According to HSE06 with spin–orbit coupling, InGaSb (In fraction 0.1875)/GaAsSb (Sb fraction 0.75) on InAs(001) has a conduction-band edge of GaAs0.25Sb0.75 above that of In0.1875Ga0.8125Sb of -0.196 eV, a valence-band edge of In0.1875Ga0.8125Sb above that of GaAs0.25Sb0.75 of 0.134 eV, a calculated band gap of In0.1875Ga0.8125Sb of 0.439 eV and a calculated band gap of GaAs0.25Sb0.75 of 0.377 eV.
According to HSE06 with spin–orbit coupling, CdSe/MgTe on MgS0.25Te0.75(001) has a conduction-band edge of MgTe above that of CdSe of 1.83 eV, a valence-band edge of CdSe above that of MgTe of -0.0966 eV, a calculated band gap of CdSe of 1.29 eV and a calculated band gap of MgTe of 3.02 eV.
At the a dielectric-dependent hybrid with spin–orbit coupling level, β-Al0.25In0.25Ga1.5O3/β-(Al0.125Ga0.875)2O3 on β-Al0.75In0.25GaO3(−201) shows a conduction-band edge of β-(Al0.125Ga0.875)2O3 above that of β-Al0.25In0.25Ga1.5O3 of 0.0863 eV, a calculated band gap of β-Al0.25In0.25Ga1.5O3 of 5.05 eV and a calculated band gap of β-(Al0.125Ga0.875)2O3 of 5.23 eV.
At the a dielectric-dependent hybrid with spin–orbit coupling level, NaTaO3/PbZr0.25Ge0.75O3 on SrTiO3(001) (remark: this method failed a lab check: barrier for electrons) shows a conduction-band edge of PbZr0.25Ge0.75O3 above that of NaTaO3 of -0.189 eV.
According to a dielectric-dependent hybrid with spin–orbit coupling, β-AlIn0.25Ga0.75O3/β-In0.25Ga1.75O3 on β-AlIn0.25Ga0.75O3(010) has a conduction-band edge of β-In0.25Ga1.75O3 above that of β-AlIn0.25Ga0.75O3 of -0.878 eV, a calculated band gap of β-AlIn0.25Ga0.75O3 of 5.80 eV and a calculated band gap of β-In0.25Ga1.75O3 of 4.87 eV.
At the HSE06 with spin–orbit coupling level, InAsP (P fraction 0.125)/In0.625Al0.375As0.25P0.75 on InAs0.25P0.75(001) shows a conduction-band edge of In0.625Al0.375As0.25P0.75 above that of InAs0.875P0.125 of 0.772 eV, a valence-band edge of InAs0.875P0.125 above that of In0.625Al0.375As0.25P0.75 of 0.415 eV, a calculated band gap of InAs0.875P0.125 of 0.439 eV and a calculated band gap of In0.625Al0.375As0.25P0.75 of 1.63 eV.
According to HSE06 with spin–orbit coupling, Ge0.875Sn0.125/Si0.15625Ge0.71875Sn0.125 on Ge0.9Sn0.1(001) has a conduction-band edge of Si0.15625Ge0.71875Sn0.125 above that of Ge0.875Sn0.125 of 0.228 eV, a valence-band edge of Ge0.875Sn0.125 above that of Si0.15625Ge0.71875Sn0.125 of 0.114 eV and a calculated band gap of Ge0.875Sn0.125 of 0.280 eV.
At the HSE06 with spin–orbit coupling level, SiSn (Sn fraction 0.125)/SiGe (Ge fraction 0.75) on Si0.25Ge0.75(001) shows a conduction-band edge of Si0.25Ge0.75 above that of Si0.875Sn0.125 of 0.406 eV, a valence-band edge of Si0.875Sn0.125 above that of Si0.25Ge0.75 of -0.250 eV, a calculated band gap of Si0.875Sn0.125 of 0.768 eV and a calculated band gap of Si0.25Ge0.75 of 0.925 eV.